Simulation summary

ωB97X-D3(BJ) gives the gas-phase oxidative addition Cu(hfac) + SiH2Cl2 → CuH(SiHCl2)(hfac) (hfac: hexafluoroacetylacetonate) (remark: a species has a lower, rearranged form; a species is a high-lying triplet, not what would really form) a Hirshfeld charge on the Cu in the product of 0.48 e.